{"compound": "RbAuO2", "space_group": "Cmcm", "method": "HSE06 hybrid DFT", "calculated minimum direct band gap [eV]": 3.76}
{"compound": "GaNdSb₂", "space_group": "I-42d", "method": "r2SCAN meta-GGA", "remark": "4f moments left out", "net spin moment [μ_B/atom]": 0.00}
{"compound": "Al₂AsBi", "space_group": "P-4m2", "method": "HSE06 with spin-orbit coupling where it matters, at 300 K", "HSE06 hole DOS mass [m₀]": 0.15}
{"compound": "CuNiO₄Pd", "space_group": "Imma", "system": "(110)-oriented surface", "method": "r2SCAN meta-GGA", "surface energy σ [J m-2]": 1.05}
{"compound": "double perovskite Ba₂MnO₆W", "system": "neutral W vacancy", "method": "r²SCANh", "change in total supercell magnetisation on introducing a vacancy [Bohr magnetons]": 0.00}
{"compound": "Bi₁₅HfS₄₈Sc₁₆", "space_group": "R3", "method": "r2SCAN meta-GGA", "shear modulus G [GPa]": 27, "E [GPa]": 71}
{"compound": "TlSbTe2", "space_group": "R-3m", "method": "HSE06 hybrid DFT", "calculated band gap Eg [eV]": 0.45}
{"compound": "Pt₈Te", "space_group": "I4/mmm", "system": "(112)-oriented surface", "method": "r2SCAN meta-GGA", "workfunction [eV]": 4.99}
{"compound": "Hf₅N₆Zr", "space_group": "C2/m", "method": "HSE06 hybrid DFT", "calculated band gap Eg [eV]": 0.00}
{"compound": "AgInTe₃Zn", "space_group": "Cm", "method": "r2SCAN meta-GGA", "shear modulus G [GPa]": 17, "E [GPa]": 45}
{"compound": "S₂Si", "space_group": "P2₁/c", "method": "G₀W₀@r²SCAN", "minimum vertical band gap from one-shot GW with spin-orbit coupling [eV]": 5.09, "calculated direct QP gap minus fundamental QP gap (G_0W_0, SOC included) [eV]": 0.22}
{"compound": "BiNi₂O₆Pb", "space_group": "R3", "method": "r²SCAN+U", "net spin moment [μ_B/atom]": 0.08}
{"compound": "BSZr₂", "space_group": "P6₃/mmc", "method": "r²SCAN+rVV10", "net spin moment [μ_B/atom]": 0.00}
{"compound": "Ca2AuGa5", "space_group": "Amm2", "method": "r2SCAN meta-GGA", "cell volume per atom [Å^3/atom]": 20.8}
{"compound": "Ag₂GeS₂Se", "space_group": "Cmc2₁", "method": "the study of doping limits (r²SCAN+rVV10, against HSE06's band edges)", "n-type doping limit (E_CBM − EF) [eV]": 0.26, "Fermi-level limit for hole doping, measured upward from the top of the valence band [eV]": 0.03, "larger of the doping-limit offsets EC − E_lim(n) and E_lim(p) − EV [eV]": 0.26}
{"compound": "ZrSn15O32", "space_group": "Fmmm", "method": "r²SCANh", "calculated band-gap energy (incl. SOC) [eV]": 3.02, "crystal density [g/cm³]": 6.87, "signed distance to the hull of all other phases (positive above) [meV/atom]": 9}
{"compound": "BO₄V", "space_group": "I-4", "method": "r2SCAN meta-GGA", "net spin moment [μ_B/atom]": 0.00}
{"compound": "Ti2NbO6", "space_group": "P-31m", "method": "r2SCAN meta-GGA", "cell volume per atom [Å^3/atom]": 10.6}
{"compound": "Br₄₈Er₇GaNa₂₄", "space_group": "P-1", "method": "HSE06 hybrid DFT", "remark": "4f levels left out", "calculated band-gap energy (incl. SOC) [eV]": 3.87}
{"compound": "Cr₂O₈Pt", "space_group": "C2/m", "method": "r²SCAN+D4", "heat of formation [eV/atom]": -1.40}
{"compound": "C₃Nb₂Zr₂", "space_group": "C2/m", "system": "(201)-oriented surface", "method": "r2SCAN meta-GGA", "workfunction [eV]": 3.48}
{"compound": "Hf₂N₂Re", "space_group": "I4/mmm", "method": "r2SCAN meta-GGA", "heat of formation [eV/atom]": -1.40}
{"compound": "O₁₄Ru₁₄SeZr₄₂", "space_group": "P1", "system": "no spin", "method": "r2SCAN meta-GGA", "heat of formation [eV/atom]": -1.41}
{"compound": "rutile IrO₂", "method": "r2SCAN meta-GGA", "shear modulus G [GPa]": 109, "E [GPa]": 291}
{"compound": "ordered Sn₀.₅Si₀.₅Se₂", "space_group": "I-4", "method": "r2SCAN meta-GGA", "cell volume per atom [Å^3/atom]": 29.6}
{"compound": "AgNiY", "space_group": "Cmcm", "method": "r2SCAN meta-GGA", "cell volume per atom [Å^3/atom]": 18.7}
{"compound": "AlCo₄Fe", "space_group": "C2/m", "method": "r²SCAN+rVV10", "bulk modulus B0 [GPa]": 185}
{"compound": "MgMo₇Nb₈O₃₂", "space_group": "Cm", "method": "r²SCAN+U", "shear modulus G [GPa]": 77, "E [GPa]": 203}
{"compound": "C₂GaNb₃", "space_group": "P6₃/mmc", "method": "r2SCAN meta-GGA", "crystal density [g/cm³]": 7.73, "signed distance to the hull of all other phases (positive above) [meV/atom]": -1, "cohesive energy [eV/atom]": 6.87, "electronic density of states at the Fermi level N(EF) [per eV per atom]": 0.26}
{"compound": "MgCd2Te3", "space_group": "Cc", "method": "r²SCAN+rVV10", "crystal density [g/cm³]": 5.12, "signed distance to the hull of all other phases (positive above) [meV/atom]": 2, "cohesive energy [eV/atom]": 2.68}
{"compound": "Rh5B4", "space_group": "P63/mmc", "method": "r2SCAN meta-GGA", "bulk modulus B0 [GPa]": 269}
{"compound": "Ag₃Ca₃F₁₈InLa₂", "space_group": "P3", "method": "PBE0", "cell volume per atom [Å^3/atom]": 13.5}